When wurtzite InSb is calculated with PET-OMat-S+D3(BJ) (machine-learned potential), the bulk elastic modulus is 38 GPa. In experiments on InSb (zincblende, F-43m), the bulk modulus is 47 GPa. When tetragonal silver copper tin selenide Ag2CuSnSe4 (#82) is calculated with SevenNet-l3i5 (machine-learned potential), the bulk elastic modulus is 50 GPa. When NbMnIn (P63/mmc) is calculated with MACE-MPA-0 (machine-learned potential), the bulk elastic modulus is 117 GPa. We ran PBEsol on tetragonal intermetallic Sc4ZrAg (#123) and found that its bulk elastic modulus is 68 GPa. When monoclinic CSe2 (#15) is calculated with r2SCAN+D3(BJ), the bulk elastic modulus is 7 GPa. When rhombohedral strontium scandium oxide Sr3Sc4O9 (#146) is calculated with MACE-MPA-0 (machine-learned potential), the bulk elastic modulus is 124 GPa. We ran MACE-MPA-0 (machine-learned potential) on rhombohedral intermetallic TiCu2Al4 (#166) and found that its bulk elastic modulus is 114 GPa. We ran PET-OMat-S (machine-learned potential) on orthorhombic intermetallic Mn3Fe2Co2 (#69) and found that its bulk elastic modulus is 179 GPa. When tetragonal lithium silver scandium selenide LiAgSc2Se4 (#82) is calculated with MACE-MPA-0 (machine-learned potential), the bulk elastic modulus is 33 GPa. We ran r2SCAN on tetragonal intermetallic HfPd9Ga2 (#123) (in the unit cell of HfPd9Sn2) and found that its bulk elastic modulus is 127 GPa. We ran r2SCAN on orthorhombic intermetallic BaIr2Ga5 (#71) (in the unit cell of BaNi2Ga5) and found that its bulk elastic modulus is 105 GPa. We ran PET-OMat-S (machine-learned potential) on tetragonal intermetallic TiNb2Cu (#99) and found that its bulk elastic modulus is 139 GPa. We ran MACE-MPA-0 (machine-learned potential) on Ti6Co5Ir (Immm) and found that its bulk elastic modulus is 172 GPa. We ran PBEsol on ZrTiSn2Se2 (P4mm) and found that its bulk elastic modulus is 103 GPa. We ran PBEsol on tetragonal intermetallic MnRh2Cd4 (#123) and found that its bulk elastic modulus is 112 GPa. We ran MACE-MPA-0 (machine-learned potential) on hexagonal cesium tantalum chloride CsTaCl3 (#194) and found that its bulk elastic modulus is 18 GPa.